orthorhombic CoFeMn2 (No. 47) by PBE => N(E) within ~0.2 eV of E_F 1.252 states/eV per atom, average electron speed at the Fermi level 2.256 10⁵ m/s, spin polarization near E_F 43.99 %, largest atomic spin magnetic moment 2.262 μB